DFT results

reaction Cu(hfac)(vtms)* → Cu(hfac)* + vtms* on Al-terminated θ-CuAl2(001) precovered with 5.5 C2H5 per nm², 1.83 nm² cell, hfac: hexafluoroacetylacetonate, vtms: vinyltrimethylsilane, SiC5H12 by RPBE//rev-vdW-DF2 (remark: the surface itself rearranges; it may split as it lands; no saddle was found on the path; the reactant is unbound in this method, so this means little) → energy of the proposed path's top above the adsorbed reactant 1.38 eV
hydroxylated monoclinic HfO2(-111), with 2.3 terminal OH and 2.3 bridging OH per nm², N atom (in C4H12N2Zr; bonded to 2 C and Zr) of the adsorbed product of the step O-H* + O-Zr(NMe2)3* → (O)2Zr(NMe2)2* + HNMe2 (earlier: Zr(NMe2)4 binds at O-H and loses NMe2 as HNMe2), coverage 0.76 per nm² by PBEsol ΔSCF on r²SCAN+rVV10 geometries (remark: its lab check passed, but had no case like this; the product may have lower forms) → core-level N 1s binding energy (from the vacuum level of the adsorbate-free surface, calibrated to one measured line) 402.76 eV
amorphous oxide with a metal composition of In:Ga:Zn = 1:2:1, O atom (neighbours Ga at 1.81 Å (which has 4 O), Ga at 1.86 Å (4 O), In at 2.21 Å (4 O); 2.58 Å from the defect) at an O vacancy holding two H (charge 0; as two H on metals; the missing O was bonded to 1 In, 1 Ga and 1 Zn; nearest metals Zn at 1.8 Å, Ga at 2.1 Å, In at 2.6 Å, Ga at 3.1 Å and Ga at 3.2 Å) by r²SCAN (remark: such values missed their lab check; a learned potential made the glass) → quadrupole coupling C_Q of ¹⁷O 5.90 MHz, field-gradient asymmetry η 0.53
C1 Si1 (space group P6_3mc), primary knock-on carbon atom, 4H polytype, on one of the polytype's inequivalent sites, bonded to 4 Si, 192-atom cell at 0 K, kicked about 3° off the line of one of its bonds, away from that neighbour, 68° from pointing at a bonded neighbour, 112° from the c axis, on a line that passes 1.6 Å from the Si atom 3.2 Å ahead, one trajectory after a recoil of 22.6 eV by r²SCAN molecular dynamics → kinetic energy of the struck atom (at 24.41 fs) 4.85 eV, kinetic energy of the struck atom (at 36 fs) 2.29 eV, kinetic energy of the struck atom (at 54.6 fs) 1.36 eV, kinetic energy of the struck atom (at 80.75 fs) 0.16 eV, kinetic energy of the struck atom (at 122.53 fs) 0.21 eV, kinetic energy of the struck atom (at 180.21 fs) 0.08 eV